First-principles data

monoclinic Sr3BiAlO6(010) [#14], terminated by O over SrBi
functional: r²SCAN
outer atoms move out from slab middle (O): -0.25 Å

tetragonal Zr3Se(110) [#86], terminated by Zr over Zr and ZrSe
functional: r²SCAN
outer atoms move out from slab middle (Zr): -0.21 Å

trigonal SrGeTeO6(0001) [#149], terminated by half a plane of Sr over 3 O
functional: r²SCAN
outer atoms move out from slab middle (Sr): -0.45 Å

trigonal SrMg2P2(0001) [#164], terminated by Mg over P
functional: r²SCAN
outer atoms move out from slab middle (Mg): -0.14 Å

orthorhombic Mg2Au(001) [#62], terminated by Mg over Au
functional: r²SCAN
outer atoms move out from slab middle (Mg): -0.12 Å

Y2Sc2O [P4/mmm], (110) surface, ending in half a plane of Sc2O over 2 Y
functional: r²SCAN
outer atoms move out from slab middle (Sc): -0.05 Å
outer atoms move out from slab middle (O): -0.25 Å

rhombohedral Ba2LaSbO6(10-11) [#148], terminated by half a plane of La over O
functional: r²SCAN
outer atoms move out from slab middle (La): -0.19 Å

hexagonal ErZnTl(11-21) [#194], terminated by half a plane of Er over ZnTl
functional: r²SCAN
outer atoms move out from slab middle (Er): -0.26 Å

orthorhombic UTeSe(100) [#62], terminated by Te over Se
functional: r2SCAN+rVV10
outer atoms move out from slab middle (Te): -0.09 Å

C2H3CuN4S [P21/c], (101) surface, ending in H (out of NH) over H (out of NH), C (out of CHS), HS (out of CHS), N (out of NH), CuCN, N, N (out of NH) and NH
functional: r2SCAN+rVV10
outer atoms move out from slab middle (H): 0.09 Å

tetragonal Y3ZnAl2(100) [#123], terminated by half a plane of ZnAl2 over 3 Y
functional: r²SCAN
outer atoms move out from slab middle (Zn): -0.12 Å

monoclinic Zr6C2O3N(10-1) [#12], terminated by Zr6C2O3N over Zr6C2O3N
functional: r²SCAN
outer atoms move out from slab middle (O): 0.01 Å
outer atoms move out from slab middle (C): 0.13 Å
outer atoms move out from slab middle (N): 0.08 Å

double perovskite NaPr2IrO6(11-3), terminated by O over 2 O
functional: r²SCAN
outer atoms move out from slab middle (O): -0.16 Å

Mg3CdSe4 [P-43m], (100) surface, ending in half a plane of Mg over 2 Se
functional: r2SCAN+rVV10
outer atoms move out from slab middle (Mg): -1.19 Å

D0a Cu3Al(001), terminated by CuAl over 2 Cu
functional: r²SCAN
outer atoms move out from slab middle (Cu): -0.16 Å
outer atoms move out from slab middle (Al): -0.12 Å

CuPt-ordered InGaAs2 [R3m], (11-20) surface, ending in InGaAs2 over InGaAs2
functional: r2SCAN+rVV10
outer atoms move out from slab middle (Ga): -0.57 Å
outer atoms move out from slab middle (In): -0.35 Å

orthorhombic Sr2ZnO3(100) [#62], terminated by Sr over O
functional: r²SCAN
outer atoms move out from slab middle (Sr): -0.26 Å

rhombohedral Ag6VF12(0001) [#148], terminated by 3 F over 3 F and 3 Ag
functional: r²SCAN
outer atoms move out from slab middle (F): -0.04 Å

Ge2ON2 [Cmc21], (100) surface, ending in half a plane of O over Ge
functional: r²SCAN
outer atoms move out from slab middle (O): 0.11 Å

Y2Fe2Si2C [C2/m], (100) surface, ending in half a plane of C over Y
functional: r²SCAN
outer atoms move out from slab middle (C): -0.35 Å

cubic Sc6Ga2O(110) [#225], terminated by half a plane of Sc over Sc2Ga2O
functional: r²SCAN
outer atoms move out from slab middle (Sc): -0.33 Å

tetragonal SrTiO3(100) [#99], terminated by half a plane of TiO2 over SrO
functional: r²SCAN
outer atoms move out from slab middle (Ti): -0.11 Å

rhombohedral SrGa2Sb2(10-11) [#166], terminated by Ga over Sb
functional: r2SCAN+rVV10
outer atoms move out from slab middle (Ga): -0.56 Å

tetragonal Li2AuSn2(101) [#141], terminated by Li over Au
functional: r²SCAN
outer atoms move out from slab middle (Li): -0.41 Å